Simulation summary

At the DFT (LDA) level, Hf3C2Si [P6_3/mmc, #194] shows a density of electronic states g(E) within roughly 0.4 eV on either side of the Fermi level of 0.255 states/eV per atom. At the DFT-PBEsol level, a neutral cobalt vacancy defect (Vac_Co) in Al6Co2Rh3Ru [P4/mmm, #123] (supercell of 48 atoms) shows a density of electronic states g(E) within roughly 0.4 eV on either side of the Fermi level of 0.384 states/eV per atom, an electron spin polarization in an energy window around EF of 1.82 %, a net μ_spin per cell of 0.381 μ_B and a highest spin magnetic moment among all atomic sites of 0.199 μ_B. According to vdW-DF3-opt1, substitutional scandium on the hafnium site (Sc_Hf) in Co7Hf4Ge6 [Im-3m, #229] (1 in every 8 substituted) has a density of electronic states g(E) within roughly 0.4 eV on either side of the Fermi level of 0.474 states/eV per atom. At the DFT-r2SCAN level, a neutral germanium vacancy defect (Vac_Ge) in RuTaGe [P-6m2, #187] (supercell of 36 atoms) shows a density of electronic states g(E) within roughly 0.4 eV on either side of the Fermi level of 0.551 states/eV per atom.